We ran r2SCAN+U on Ni2Rh2O5 [R-3m] and found that its ρ is 7.19 g/cm^3 and its energy relative to competing phases is 139 meV atom⁻¹.

When RuV2O5 [P-1] is calculated with r2SCAN+U, the ρ is 5.66 g/cm^3, the energy relative to competing phases is 40 meV atom⁻¹ and the electronic DOS g(EF) is 0.35 per eV per atom.

When HoGaAl [C2/m] (spin polarisation off) is calculated with r²SCAN, the ρ is 7.21 g/cm^3 and the electronic DOS g(EF) is 0.478 per eV per atom.

When Sr2AuGaS4 [C2/c] (no spin) is calculated with r²SCAN, the ρ is 4.71 g/cm^3 and the E_coh is 4.21 eV/atom.

When CaBi2TeSe3 [P3m1] is calculated with r²SCAN, the ρ is 6.39 g/cm^3, the energy relative to competing phases is 5 meV atom⁻¹ and the E_coh is 3.29 eV/atom.

When Ag5PO4 [Pmn21] is calculated with r2SCAN+rVV10, the ρ is 7.76 g/cm^3, the energy relative to competing phases is -12 meV atom⁻¹, the E_coh is 4.09 eV/atom and the electronic DOS g(EF) is 0.06 per eV per atom.

In the lab, Sb2S3 (Pnma) shows a cohesive energy of 3.12 eV per atom (heats of formation). In the lab, Sb2S3 (stibnite, Pnma) shows a density of 4.56 g/cm³. When antimony(III) sulfide [R-3m] is calculated with r2SCAN+rVV10, the ρ is 4.63 g/cm^3 and the E_coh is 3.21 eV/atom.

We ran r2SCAN+rVV10 on AgIn2AsTe2 [I-4m2] and found that its ρ is 5.85 g/cm^3, its energy relative to competing phases is 12 meV atom⁻¹ and its E_coh is 3.08 eV/atom.

We ran r2SCAN+rVV10 on ScAg3Sb2 [P4mm] and found that its ρ is 7.81 g/cm^3, its energy relative to competing phases is 30 meV atom⁻¹, its E_coh is 3.57 eV/atom and its electronic DOS g(EF) is 0.26 per eV per atom.

We ran r²SCAN on TiTaFe4Sn2 [P4/mmm] and found that its ρ is 9.84 g/cm^3, its energy relative to competing phases is 53 meV atom⁻¹, its E_coh is 4.80 eV/atom and its electronic DOS g(EF) is 0.52 per eV per atom.

When SnSi3 [Cm] is calculated with r²SCAN, the ρ is 3.79 g/cm^3, the energy relative to competing phases is 63 meV atom⁻¹, the E_coh is 4.25 eV/atom and the electronic DOS g(EF) is 0.11 per eV per atom.

When Mg2Al2O5 [P-1] is calculated with r²SCAN, the ρ is 3.56 g/cm^3, the energy relative to competing phases is 31 meV atom⁻¹ and the E_coh is 5.92 eV/atom.